Simulation summary

According to r2SCAN+rVV10, the reaction SiH2* → SiH* + H* (decomposition of an adsorbed fragment; the group's H moves to a surface Ge atom that is bonded to its site) bridging neighbouring atoms of two dimers in one row (Ge and Ge) on otherwise clean Ge(001)-2×1 with an in-plane strain of −3.0% (2.41 nm² cell) (remark: not checked against measurements; a state with two lone dangling bonds may have a lower, spin-polarized form) has an energy of the products relative to the reactants of 0.48 eV.